{"compound": "YMg₄Ca₅", "space_group": "P4/mmm", "method": "r2SCAN", "lattice constant a [Å]": 3.910, "lattice constant c [Å]": 21.40}
{"compound": "Ga₃ZnIr₄Ca₂", "space_group": "P4̄m2", "method": "MACE-MPA-0 (machine-learned potential)", "energy of formation [eV per atom]": -0.52}
{"compound": "HgBa₂", "space_group": "I4/mmm", "system": "In_Hg defect, site fraction 1/9", "method": "HSE06", "substitution energy [eV]": 0.08}
{"compound": "(112̄0) SnCu₂P₂ surface", "space_group": "P3̄m1", "system": "3.8 Å thick layer", "method": "r2SCAN", "work function [eV]": 4.39}
{"compound": "MgB2S4", "space_group": "I4/m", "system": "neutral B vacancy, 56-atom cell, from the pure elements", "method": "SevenNet-l3i5 (machine-learned potential)", "defect formation energy [eV]": 0.53}
{"compound": "Co3RuNi2Ga6", "space_group": "I4mm", "method": "TM", "remark": "doubtful: it includes the strain energy of another functional's geometry", "energy of formation [eV per atom]": -0.41}
{"compound": "Mg2CdZnSe4", "space_group": "I-42m", "system": "(100) surface, 8.9 Å film", "method": "HSE06", "mean distance to the nearest neighbour [Å]": 2.443, "distance between the film's outermost nuclei [Å]": 9.363, "shortest distance between two atoms [Å]": 2.328}
{"compound": "Ga₅InP₆", "space_group": "Pmm2", "system": "neutral V_P defect (site 1 of 4), 24-atom supercell", "method": "r2SCAN", "remark": "doubtful: the moment doesn't fit the electron count, so bands are partly filled on this k-mesh", "net spin moment of the cell [μB]": 0.889, "largest spin moment on one atom [μB]": 0.099}
{"compound": "Ga₄Au₃IrLa₂", "space_group": "C222", "method": "PBEsol", "density of states within about 0.4 eV of the Fermi level [states/eV per atom]": 0.571}
{"compound": "Ni₄CaSi₂", "space_group": "I4/mcm", "method": "r2SCAN", "density of states within about 0.4 eV of the Fermi level [states/eV per atom]": 0.574}
{"compound": "NiSi2", "space_group": "Fm-3m", "system": "neutral Ni vacancy, 24-atom cell, Si-rich", "method": "MS2", "remark": "doubtful: it includes the strain energy of another functional's geometry", "defect formation energy [eV]": 1.43}
{"compound": "(100) Sn₃K₂Te₅ surface", "space_group": "C2/m", "system": "13.6 Å thick layer", "method": "r2SCAN", "ionization potential [eV]": 3.88}
{"compound": "NiC2O4", "space_group": "P21/c", "method": "HSE06", "remark": "not the ground state", "calculated widest gap near the Fermi level [eV]": 4.539, "calculated gap between filled and empty levels [eV]": 4.539, "largest spin moment on one atom [μB]": 1.764}
{"compound": "(110) Heusler GaCo₂Nb surface", "system": "8.3 Å thick layer", "method": "BLYP", "net moment [μB per atom]": 0.07}
{"compound": "(110) Bi₂SnCd surface", "space_group": "I4̄2d", "system": "9.5 Å thick layer", "method": "r2SCAN", "electron affinity [eV]": 4.19}
{"compound": "Ti₂ZrHfSi₈", "space_group": "Pm", "system": "neutral V_Si defect (site 8 of 8), 24-atom supercell", "method": "r2SCAN", "density of states within about 0.4 eV of the Fermi level [states/eV per atom]": 0.295}